c-indium(III) oxide, carbon-titanium pair (C_{O}–Ti_{In}), charge +1, C1 symmetry, local vibrational mode: the highest of 2; r2SCAN; share of the mode's kinetic energy (on the defect's C): 0.74; share of the mode's kinetic energy (on an O 1.51 Å from the defect's C): 0.14; share of the mode's kinetic energy (on a Ti 1.94 Å from the defect's C): 0.07; angle of the motion from a ⟨111⟩ direction (for the defect's C): 11 degrees
an SnS-type monolayer of SnSe, at +4% strain along the armchair axis with the other axis held, in a form that is relaxed from a start with the two planes slid opposite ways, and the metals close together between the chalcogens, on the polar form's lattice; PBEsol (remark: not checked against measurements); energy relative to the polar form: 241.65 meV per 4-atom cell